DFT results

Formula  Symmetry  Case  experiment  Functional  Remark  Result
Pd3Cu  I4/mmm  neutral carbon interstitial defect (C_{i}), 32-atom cell, Pd-rich growth conditions  -  PBEsol  -  ΔEf 0.78 eV
MnP-type PtGe  -  -  -  PBEsol  -  average DOS within approximately ±0.2 eV of the Fermi level 0.267 states/eV per atom
GeHfO4 (100) surface  Cmmm  thickness t = 9.8 Å  -  HSE06@PBE  -  theoretical direct gap Eg,dir 2.263 eV
ordered Sn0.375Si0.125Ge0.5  Cm  bismuth substitutional on tin (Bi_{Sn}) (site 1 of 3), 1/12 substitution  -  vdW-DF-cx  doubtful: it includes the strain energy of another functional's geometry  energy of substitution 0.63 eV
NaLiPtH4  I-4m2  -  -  PBEsol  -  average electronic part of the relative permittivity 4.014; mean long-wavelength refractive index 2.003; birefringence Δn (ne − no) -0.037
LiLa5Si4  Amm2  -  -  PBE  -  average DOS within approximately ±0.4 eV of the Fermi level 0.828 states/eV per atom
Fe3Ga  -  (110) film, about 8 Å thick, with Ru for the outermost Fe  -  PBE  -  theoretical band-gap energy 0.00 eV
In3P2Sb (100) surface  I-4m2  thickness t = 4.4 Å  -  PBE  -  γ_surf 0.37 J/m²
Ru3Rh  Pm-3m  -  -  r2SCAN  -  cell volume per atom 13.6 Å³/atom
ZrSiC2  P3m1  arsenic substitutional on carbon (As_{C}) (site 6 of 6), 1/18 substitution  -  TPSS  doubtful: the moment doesn't fit the electron count, so bands are partly filled on this k-mesh  total spin magnetic moment of the cell 0.622 Bohr magnetons; largest on-site spin moment 0.104 Bohr magnetons
Mg2SnS4  Pnma  -  band gap = 2.05 eV (orthorhombic, approximate)  r2SCAN  -  theoretical widest DOS gap near the Fermi level EF 2.572 eV; theoretical gap between the highest occupied and lowest unoccupied levels 2.572 eV
ZrTi2N3 (001) surface  Immm  thickness t = 13.9 Å  -  PBEsol  -  WF 3.22 eV
CoCuAl  F-43m  indium substitutional on aluminum (In_{Al}), 1/8 substitution  -  r2SCAN  doubtful: the cells may differ in a second way, such as a distortion that only some of them made, so their differences needn't come from the stated change  energy of substitution -0.66 eV
LiZn3 (0001) surface  P6_3/mmc  thickness t = 6.4 Å  -  PBEsol  -  average DOS within approximately ±0.2 eV of the Fermi level 0.379 states/eV per atom
CdHgZn3S5  R3m  -  -  PET-OMat-S (machine-learned potential)  -  bulk modulus B0 59 GPa
Ba4F4BrClI2  I4mm  -  -  PBEsol  -  ρ 5.221 g cm⁻³; average nearest-neighbor distance 2.884 Å; lattice parameter a 6.297 Å; c lattice constant 15.95 Å; avg. distance from Br to its 8 NNs 3.395 Å; avg. distance from Cl to its 8 NNs 3.273 Å
ordered GaP0.5As0.5 (11-20) surface  P3m1  thickness t = 7.8 Å  GaP0.5As0.5 (alloy, F-43m): smallest direct gap = 2.04 eV (polycrystal, 1e+17 carriers per cm³, 300 K, electroreflectance)  HSE06@PBE  -  theoretical direct gap Eg,dir 2.447 eV
ordered In0.5Al0.5GaS3  Cm  -  -  HSE06@PBE  -  theoretical direct gap Eg,dir 2.585 eV
wurtzite ZnS (10-10) surface  -  thickness t = 13.1 Å  ZnS (phase not stated): electron affinity = 3.8 eV  PBEsol  -  EA 3.73 eV
Sc4AlN5  Immm  (010) surface, 8.9 Å film  -  PBEsol  -  ionization potential 3.70 eV
BiInSe3  P21/m  -  -  PBE0@PBE  -  theoretical direct gap Eg,dir 1.411 eV
AlIn3Se4  P1  -  -  r2SCAN+D4  doubtful: the cell and its end members may not have kept one structure  formation energy referenced to the C2/m phases of InSe and AlSe -2.901 meV per atom
PbNi3SnS2  R-3m  gallium substitutional on lead (Ga_{Pb}), 1/4 substitution  -  rev-vdW-DF2  doubtful  average DOS within approximately ±0.4 eV of the Fermi level 0.513 states/eV per atom
GaAl4As5  Imm2  (100) surface, 6.0 Å film  -  PBE  -  EA 5.06 eV
ReTe2 (110) surface  Pa-3  thickness t = 6.9 Å  -  PBE  doubtful: it includes the strain energy of another functional's geometry  γ_surf 0.93 J/m²
Sc3P2  P4/m  -  -  MACE-MPA-0 (machine-learned potential)  -  elastic constant C44 57.34 GPa
LuAl3O6  R3  neutral aluminum vacancy (V_{Al}) (site 2 of 3), calculated in a cell of 40 atoms  -  r2SCAN  -  total spin magnetic moment of the cell 3.001 Bohr magnetons; largest on-site spin moment 0.385 Bohr magnetons
NbWSe2Te2  P3m1  neutral tungsten vacancy (V_{W}), 24-site supercell, all Δμ = 0 relative to the elemental phases  -  rev-vdW-DF2  -  ΔEf 2.76 eV
ordered YInAl0.5Ga1.5O6  R3  -  -  r2SCAN  -  hole conductivity effective mass (directional harmonic mean) 1.944 m_0
ordered Hf0.5Zr0.5SiO4  I-4m2  aluminum substitutional on silicon (Al_{Si}) (site 1 of 2), 1/6 substitution  -  SevenNet-0 (machine-learned potential)  -  energy of substitution 2.21 eV
Al3B5N8  Cm  germanium substitutional on aluminum (Ge_{Al}) (site 1 of 3), 1/6 substitution  -  PBEsol+D3  doubtful: it includes the strain energy of another functional's geometry  energy of substitution 3.85 eV
FeCo2Pt  Pmmm  -  -  MACE-MPA-0 (machine-learned potential)  -  cell volume per atom 12.6 Å³/atom